Calculated properties

According to HSE06-D3(BJ)//r²SCAN+rVV10, the etch step (*N)2(*NH)SiF + HF(g) → (*N)(*NH)SiF2 + *NH (HF breaking the Si-N back bond (to *N)) on amorphous Si3N4 surface terminated with 4.3 NH2 and 4.3 NH per nm² (at the Si atom initially bonded to one F (1.61 Å) and three N (1.70, 1.78, 1.82 Å), 1.78 Å bond cleaved, 1.16 nm² surface cell) (remark: one patch of a glass that a learned potential made; one site of one small amorphous model; the surface is metastable, as it has a lower form) has a calculated energy gap Eg of the thin slab with its surface states prior to the reaction of 4.58 eV, an E_HOMO (slab, before reaction, vs. vacuum) of -5.38 eV and a pre-reaction lowest unoccupied energy level of the slab with respect to vacuum of -0.80 eV.

At the r²SCAN + harmonic transition-state theory level, a near-interface Si dangling bond (two C and one O back-bonds) at SiO2/3C-SiC(001) (0.8 Å into the 3C-SiC from interface 1, total charge 0, reaction: Si• + H2O → Si-OH + H) (remark: one path at one site in one model; the bonds that change differ from those named; a higher saddle may be missing; more than one step, with one saddle converged; the products have a lower arrangement; only H's modes are counted; no tunnelling; not checked against measurements) shows a reverse-rate isotope ratio, H over D, at T = 125 °C of 1.4 and a reverse-rate isotope ratio, H over D, at T = 400 °C of 1.4.

At the rev-vdW-DF2 level, the band of the antisymmetric Si-H stretch of SiH3 bonded to Si (2 modes per cell) at the reacting site after the step SiH3CH3(g) → SiH3* + CH3* (at the two atoms of one dimer (bare Si and bare Si)) on Si(001)-(2×1) surface terminated with hydrogen except at the reaction site (cell covering 2.4 square nanometres) (remark: the product may have lower forms) shows an ω_harm (intensity-weighted mean) of 2138 1/cm.

According to ωB97M-V/SMD//B3LYP-D4 with 12 explicit outer waters, aqueous [Ir(C5H7O2)(H2O)4]²⁺ (octahedral, singlet, ligand bound by 2 carbonyl O; ligand, in any protonation state: acetylacetonate) has a net intrinsic atomic orbital charge of the outer-sphere water molecules of 0.61 e.

At the optB86b-vdW on r²SCAN geometries level, Cu diffusion by exchange with a vacancy in orthorhombic ZrSi2 (Cmcm) (substitutional on the Zr site, bound to V_Zr, lattice parameters c < a < b) (remark: not checked against measurements; activation energies built on it missed their lab check) shows an energy barrier for migration parallel to [100] of 3.16 eV, an upper-bound migration barrier for diffusion in the (010) plane of 3.49 eV, an upper-bound activation energy for migration in three dimensions of 5.35 eV and a highest transition-state energy among the impurity hops, referenced to the ground-state impurity–vacancy complex of 3.16 eV.

According to r²SCAN on HSE06 geometries, the Zn–H complex (Zn(Al)–H(i)) in alpha-Al2O3 (charge +2, spin 1, about C1 symmetry, nucleus: O with 4 Al at 1.88 to 2.03 Å, 4.46 Å from the atom with the most spin) has a ¹⁷O CQ of -1.46 MHz and a ∫(ρ↑ − ρ↓) dV over the atom's Voronoi cell of 0.186 electrons.

According to HSE06 on r²SCAN geometries, an O atom (bonded to 1 In and 2 Ga; to 1 In and 3 Ga without the defect; 2.04 Å from the defect) at an O vacancy (charge +2; the missing O was bonded to 2 In and 1 Ga; nearest metals Ga at 2.2 Å, In at 2.5 Å, Ga at 2.5 Å, In at 2.9 Å and In at 3.5 Å) in amorphous In-Ga oxide (In:Ga = 1:2) (remark: such values missed their lab check; a learned potential made the glass) has a C_Q (e²qQ/h) of ¹⁷O of 4.83 MHz.

According to harmonic transition-state theory on r²SCAN+rVV10//rev-vdW-DF2, the bond scission of adsorbed CHC(O)CHC(O)O that gives CC(O)CHC(O)O* and H* on platinum (111) (remark: the same calculation in rev-vdW-DF2 missed its lab check on barriers) has a 200 °C forward rate constant, log10(k/s⁻¹) of 5.5, a 300 °C forward rate constant, log10(k/s⁻¹) of 6.8, a 400 °C forward rate constant, log10(k/s⁻¹) of 7.8 and a log10 of the reverse rate coefficient in s⁻¹ per surface site at 300 °C, for unit coverages of the reacting species of 4.7.

At the optB88-vdW//rev-vdW-DF2 level, C2H5(ads) → CH3CH(ads) + H(ads) on Al/Cu-terminated θ-CuAl2(101) (remark: the same calculation in rev-vdW-DF2 missed its lab check) shows a forward barrier Ea,fwd, referenced to the adsorbed reactant of 1.33 eV.

At the PBEsol ΔSCF on r²SCAN geometries level, the Mg–Mg complex (Mg(Sc)–Mg(Sc)) in C-type Sc2O3 (charge 0, on the Sc site with 6 O at 2.08 to 2.16 Å and the Sc site with 6 O at 2.12 Å, atom: O with 1 O at 1.53 Å, 2 Mg at 2.04 to 2.34 Å and 1 Sc at 2.29 Å, 2.0 Å from the defect) (remark: such values missed their lab check; less sure, as charge may have moved towards the hole) shows an O 1s core-level binding energy shift from the defect-free crystal of 2.04 eV.

According to LDA, cubic rocksalt (B1) ZnO with sodium and yttrium substituting 25% and 25% of the cations, respectively (σ = 0, single SQS configuration, Zn24Na12Y12O48) (remark: not checked against measurements) has a unit-cell edge length a of 4.478 Å.

At the r²SCAN level, an O atom (bonded to 3 In and 1 Zn; 2.98 Å from the defect) at an O vacancy holding two H (charge 0; as two H on metals; the missing O was bonded to 3 In; nearest metals In at 1.9 Å, In at 2.3 Å, In at 2.4 Å, Zn at 3.2 Å and Zn at 3.3 Å) in amorphous ternary oxide containing indium and zinc in a mole ratio of 1 to 1 (remark: such values missed their lab check; a learned potential made the glass; includes a lasting rearrangement of the glass) shows a C_Q (e²qQ/h) of ¹⁷O of -2.45 MHz and an asymmetry parameter η of the electric field gradient tensor of 0.53.

According to r²SCAN on HSE06 geometries, the Mg–Ti complex (Mg(Zr)–Ti(Zr)) in monoclinic ZrO2 (P21/c) (charge -1, spin 1/2, about C1 symmetry, nucleus: O with 1 Mg at 2.17 Å and 2 Zr at 2.21 to 2.26 Å, with the most spin) (remark: this charge is never the stable one) has a ¹⁷O CQ of -13.5 MHz and a ∫(ρ↑ − ρ↓) dV over the atom's Voronoi cell of 0.785 electrons.

At the r²SCAN+rVV10 level, the non-polar Pbcn phase of Hf0.75Zr0.25O2 with 3.12% of the cations replaced by Ba and 1.56% of the O sites vacant for charge compensation (σ = 0, single SQS configuration, Hf23Zr8BaO63) shows a mean atomic charge of Ba from Bader analysis of 1.56 e, a mean atomic charge of Hf from Bader analysis of 2.73 e, a mean atomic charge of Zr from Bader analysis of 2.69 e and a mean atomic charge of O from Bader analysis of -1.36 e.

According to r²SCAN+rVV10, the band of the symmetric Hf-O stretch of OH bonded to two Hf (mixed with the Hf-O stretch of OH bonded to Hf; one mode per cell) at the reacting site before the step O-H* + MoO2Cl2 → O-MoO2Cl* + HCl on amorphous HfO2 surface model (OH coverage = 6.7 nm⁻²) (cell covering 1.2 square nanometres) (remark: one small patch, and a learned potential made the glass; less sure, as it couples to atoms that were held) has a portion of the band attributable to the stated motion of 50 %.

At the binary-encounter-Bethe (BEB) theory on G0W0 levels//ωB97X-D3(BJ) level, gaseous SnH3(NCO) (name: trihydrido(isocyanato)tin) (remark: not checked against measurements) shows an electron impact energy at maximum σ_ion of 74 eV.

According to rev-vdW-DF2, the band of the umbrella of CH3 bonded to Si (one mode per cell) at the reacting site after the step SiHMe3 → SiMe3* + H* on Mo(110) (clean) (cell covering 1.1 square nanometres) (remark: such values missed their lab check in r2SCAN+rVV10; the product may have lower forms) has a harmonic wavenumber of 1212 1/cm.

According to PBEsol ΔSCF on r²SCAN+rVV10 geometries, a Mo atom (in ClMoO2; bonded to 2 O and Cl, and to O of the surface) of reacted MoO2Cl2 (split into ClMoO2 (on O and Ti) and Cl (on Ti)) on bare TiO2 rutile (110) surface (areal coverage of 0.87 per square nanometer) (remark: its lab check passed, but had no case like this; its calibration, in a metal, may not carry over; other products may be lower; less sure, as electrons probably drifted into a level that the hole pulls down; functionals disagree widely; less sure for a transition metal in a compound) has a Mo 3d5/2 binding energy (referenced to the vacuum level of the adsorbate-free surface, calibrated to one measured line) of 237.86 eV.

At the PBEsol level, Hf0.5Zr0.5O2 in the antipolar Pbca structure, dual-substituted on the cation sublattice with 3.12% Sr and 6.25% Ta (σ = 0, single SQS configuration, Zr15Hf14Ta2SrO64) (remark: not checked against measurements) shows an energy difference from the polar Pca2_1 phase, E − E(Pca2_1) of -14.8 meV per formula unit.

At the PBEsol on r²SCAN+rVV10 geometries level, an isolated slab with 6 metal-atom layers built from bulk P42/nmc HfO2 in the (101) orientation (indexed on a 3.6 × 3.6 × 5.2 Å cell, with 2 H2O taken up on each face, doped with 2 La for Hf and 1 O vacancy per 45 Å² cell, dopants in the second cation layer at the face with the lower vacuum level before doping) (remark: the same calculation in r2SCAN+rVV10 missed its lab check; the doped film is only metastable with the dopants in the middle) shows an E_seg(La) relative to mid-slab sites (negative if the segregated site is preferred) of 0.028 eV per La.

At the harmonic transition-state theory on rev-vdW-DF2 level, the reaction HfCp(NH)Cl2* + H* → HfCp(NH)Cl* + HCl* on Hf/N-terminated HfN(100) (remark: this method missed its lab check on barriers; the surface itself rearranges; freeing the products takes more than this barrier; only an estimate, as no saddle converged; a reactant or product has no intact minimum) shows a log10 of the forward rate constant in site⁻¹ s⁻¹ at 200 °C and unit coverages of -10.6, a log10 of the forward rate constant in site⁻¹ s⁻¹ at 300 °C and unit coverages of -6.5 and a log10 of the forward rate constant in site⁻¹ s⁻¹ at 400 °C and unit coverages of -3.7.

According to LAK ΔSCF on r²SCAN geometries, a Ga atom (with a share of the trapped electrons; neighbours O at 1.85, 1.93 and 2.05 Å; nearest metal Zn at 2.54 Å; 1.77 Å from the defect) at an O vacancy holding one H (charge -1; as H on metal; the missing O was bonded to 2 Ga and 2 Zn; nearest metals Ga at 1.8 Å, Zn at 2.1 Å, Zn at 2.1 Å, Ga at 2.4 Å and Ga at 3.3 Å) in amorphous ternary oxide containing gallium and zinc in a mole ratio of 2 to 1 (remark: not checked against measurements; a learned potential made the glass; metals trap two of the electrons; includes a lasting rearrangement of the glass; without the cell's charged background, about 0.2 eV higher per unit of positive charge) has a core-electron binding energy shift ΔCEBE of Ga 2p from the Ga mean in the defect-free film of -0.74 eV.

According to r²SCAN ΔSCF on r²SCAN+rVV10 geometries, an N atom (in a molecule with no bond to the surface; bonded to 2 H and C; accepting an H bond from O, donating an H bond to O) of intact adsorbed ethylenediamine on (101) face of alpha-cristobalite SiO2 carrying 4.9 hydroxyls per square nanometre as single silanols (areal coverage of 0.61 per square nanometer) (remark: not checked against measurements) has a core-level N 1s binding-energy shift (relative to N bonded to 2 H and C in gaseous ethylenediamine, a mean over 2 such atoms) of 0.37 eV, an initial-state part of the N 1s shift (relative to N bonded to 2 H and C in gaseous ethylenediamine, a mean over 2 such atoms) of 1.35 eV and a final-state (screening) part of the N 1s shift (relative to N bonded to 2 H and C in gaseous ethylenediamine, a mean over 2 such atoms) of -0.98 eV.

At the harmonic transition-state theory on rev-vdW-DF2 level, the decomposition Al(N(CH3)2)2(EtCp)(a) → Al(N(CH3)2)2(a) + EtCp(a) on the (100) facet of RuAl, Al-terminated (remark: this method missed its lab check on barriers; an adsorbate's ring lies on the surface, and has nearly left its metal) shows a 200 °C forward rate constant, log10(k/s⁻¹) of 8.4, a 300 °C forward rate constant, log10(k/s⁻¹) of 9.4 and a 400 °C forward rate constant, log10(k/s⁻¹) of 10.1.

At the rev-vdW-DF2 level, Al(CH3)2Cl adsorbed on Al/Ni-terminated NiAl(110) precovered with 3.2 CH2CHCH2 per nm² (0.94 nm² cell) shows a shortest interfacial Al–Ni bond, adsorbate Al to surface Ni of 2.49 Å, a shortest interfacial Cl–Ni bond, adsorbate Cl to surface Ni of 2.46 Å, an adsorbate Al–C bond length of 2.00 Å and an adsorbate Al–Cl bond length of 2.34 Å.

At the PBEsol level, Cu diffusion along the coincidence interface of Ru(0001) with β-Si3N4(0001) (matched at 25:3 surface cells, rotated by 30°, Si3N4 strained by 2.6% and 2.6%) (remark: the same calculation in r2SCAN missed its lab check; an idealized interface) shows an energy difference between substitutional Cu and the most stable state of Cu there of 0.00 eV, an energy of the Cu–vacancy complex on Ru sites above the most stable Cu configuration there of 1.13 eV and a relative energy of the Cu interstitial or interstitialcy, referenced to the most stable Cu state there of 0.91 eV.

According to HSE06, Al-site Mo (Mo(Al)) in cubic Al8SbAs7 (F-43m) (ordered alloy, 16e site, first shell of 3 As and 1 Sb atoms, mean neighbour distance 2.49 Å) has a highest stable charge q of 1 e.

According to r²SCAN+rVV10//rev-vdW-DF2, the reaction Ti(CH3)2(Cp)* → Ti(CH3)(Cp)* + CH3* on Si/Ti-terminated C54-TiSi2(131) (axes a < b < c) (remark: the same calculation in rev-vdW-DF2 missed its lab check) has a forward barrier Ea,fwd, referenced to the adsorbed reactant of 0.04 eV.

At the RPBE//r²SCAN+rVV10 level, the etch reaction SrF2(s) + HBr(g) → SrFBr(g) + HF(g) of bulk SrF2 (Fm-3m) (remark: only r2SCAN+rVV10 has a lab check's verdict) shows a net reaction energy per atom removed of 2.91 eV.

According to PBEsol on HSE06 geometries, the Li–vacancy complex (Li(Al)–V(N)) in wurtzite AlN (P63mc) (charge +2, spin 1/2, about Cs symmetry, nucleus: N with 3 Al at 1.88 to 1.90 Å and 1 Li at 2.20 Å, with the most spin) has a ¹⁴N Fermi contact hyperfine constant of 10.7 MHz, a ¹⁴N dipolar HFCC A_dip (A∥ = A_iso + 2A_dip) of 22.1 MHz, a ¹⁴N nuclear quadrupole coupling constant of 3.47 MHz and a ∫(ρ↑ − ρ↓) dV over the atom's Voronoi cell of 0.475 electrons.

According to RPBE, Re at the coincidence heterointerface of Cu(111) on Si-terminated 3C-SiC(111) (one solute atom per 0.72 nm², with SiC strained -1.4% and -1.4% to fit a 13:9 surface-cell match at 13.9° rotation) (remark: not checked against measurements; an idealized interface, with no sites tried inside the SiC) has a min E_seg vs. substitutional solute in bulk Cu (E_seg < 0: segregation favored) of -1.02 eV.

According to LAK on r²SCAN geometries, AlSb:Si (F-43m, [Si] = 1.1×10²¹ cm⁻³, 6.25% of the Sb sublattice) (regular array of uncharged dopant atoms, r2SCAN+rVV10-optimized cell of the undoped host, spin-orbit effects omitted) (remark: not checked against measurements) has a doped-to-undoped band velocity ratio at the Fermi surface, corrected for supercell band folding of 0.99, a Bloch character of the unfolded band at the Fermi energy of 97 %, a Si-projected weight of the band at EF of 4.5 % and a wavefunction weight of the undoped band on the replaced atom at kF of 5.3 %.